Y2Cu2Ga (C2/c, monoclinic), (100) facet, film 9.1 angstroms in thickness; r²SCAN+rVV10; work function 2.86 eV
Sr2In (P31m, trigonal), Ag_In (6-fold site), 1 out of 9; vdW-DF2; density of states within about 0.4 eV of the Fermi level 0.941 states/eV per atom
SrCoAsO6 (P312, trigonal); PBEsol+U; mean electron mass 2.77 electron masses
AuAgIn (P3m1, trigonal), neutral V_Au (site 4 of 4), 48-atom simulation cell; DFT-LDA (remark: doubtful); density of states within about 0.4 eV of the Fermi level 0.289 states/eV per atom
In3Se4 (R-3m), Mn substituting for In (3-fold site), 1 in 12; rVV10; substitution energy 0.58 eV
Ba3Be3As2PH3 (R3); r²SCAN; elastic Debye temperature 379.8 K
Ge7S2Se4Te (R3m, rhombohedral), Sb_Te, 1 out of 4; SCAN+rVV10 (remark: doubtful: it includes the strain energy of another functional's geometry); substitution energy 0.61 eV
NiAu2Zn (P4mm, tetragonal), (110) facet, film 8.1 angstroms in thickness; r²SCAN+rVV10; density of states within about 0.2 eV of the Fermi level 0.452 states/eV per atom